First-principles data

Formula, Symmetry, Functional, Result
SrPb3S4, R-3m, "the study of doping limits (r²SCAN, against HSE06's band edges)", "n-type pinning energy below the CBM 0.214 eV; Fermi-level limit for hole doping, measured upward from the top of the valence band -0.18 eV"
Sr2CaMoO6, P21/c, "the study of doping limits (r²SCAN, against HSE06's band edges)", "n-type pinning energy below the CBM -0.57 eV; Fermi-level limit for hole doping, measured upward from the top of the valence band 1.72 eV; lower of the two doping limits, each measured into the gap from its band edge -0.57 eV"
Ti₉SnO₂₀, C2/m, "the study of doping limits (r²SCAN, against HSE06's band edges)", "n-type pinning energy below the CBM 0.199 eV; Fermi-level limit for hole doping, measured upward from the top of the valence band 1.43 eV"
Al7BN8, Cm, "the study of doping limits (r²SCAN, against HSE06's band edges)", n-type pinning energy below the CBM 0.97 eV